## Mo2GaC MAX phase (P63/mmc), under -0.75% of biaxial strain in the (0001) plane (on the ordered crystal's own axes)
PBE results
N(E) within ~0.4 eV of E<sub>F</sub>: 0.571 states/eV per atom

## In<sub>2</sub>GaAlN<sub>4</sub> (Pm), point defect Mg<sub>Al</sub>, 1 of 4 replaced
AM05 results
remark: doubtful
total magnetic moment per cell: 0.000 Bohr magnetons
largest atomic spin magnetic moment: 0.000 Bohr magnetons

## SnSi6C7 (R3m), Ga substituting for Si (site 5 of 6), 16.7% Ga
SCAN results
computed width of the largest electronic gap close to E<sub>F</sub>: 0.695 eV
computed gap between the highest occupied and lowest unoccupied levels: 0.000 eV

## hcp Mg (P6<sub>3</sub>/mmc), point defect Li<sub>Mg</sub>, 1 of 36 replaced
LDA results
N(E) within ~0.4 eV of E<sub>F</sub>: 0.389 states/eV per atom

## TaIrCo<sub>2</sub> (P4/mmm)
r2SCAN results
N(E) within ~0.4 eV of E<sub>F</sub>: 0.707 states/eV per atom

## defect chalcopyrite ZnGa<sub>2</sub>Te<sub>4</sub>, point defect Pb<sub>Ga</sub> (site 1 of 2), 1 of 10 replaced
LDA results
computed width of the largest electronic gap close to E<sub>F</sub>: 0.638 eV
computed gap between the highest occupied and lowest unoccupied levels: 0.000 eV
experiment: undoped ZnGa2Te4 (defect chalcopyrite, I-4): band gap 1.35 eV (298 K, structure assignment uncertain)

## SnGe<sub>2</sub>S<sub>5</sub>Se, nanosheet
PBE results
remark: doubtful: the cell and its end members may not have kept one structure
mixing energy relative to isostructural Sn<sub>3</sub>S<sub>5</sub>Se and Ge<sub>3</sub>S<sub>5</sub>Se sheets: 11.80 meV per atom

## In<sub>4</sub>S<sub>3</sub> (Pnnm)
r²SCAN+D4 results
computed electronic band gap: 0.8 eV

## orthorhombic ZnGeN<sub>2</sub> (Pna2<sub>1</sub>), (100) surface, film thickness 8.2 Å
PBEsol+D3 results
computed E<sub>g</sub> (direct): 1.266 eV
experiment: bulk ZnGeN2 (Pna21): band gap 3.2 eV

## hcp Co (P6<sub>3</sub>/mmc), (10-10) surface, film thickness 8.6 Å
PBE results
WF: 4.7 eV
experiment: Co (hcp, P63/mmc): work function 5 eV

## Al<sub>2</sub>InGa<sub>3</sub>As<sub>2</sub>N<sub>4</sub> (P1)
rSCAN results
remark: doubtful: it includes the strain energy of another functional's geometry
E<sub>mix</sub> (ref. Al<sub>2</sub>InGa<sub>3</sub>As<sub>6</sub> and Al<sub>2</sub>InGa<sub>3</sub>N<sub>6</sub>, both P31m): 178.4 meV per atom

## Sn<sub>3</sub>S<sub>2</sub>Se<sub>4</sub> (R3)
r²SCAN+D3(BJ) results
atomic volume: 25 A^3/atom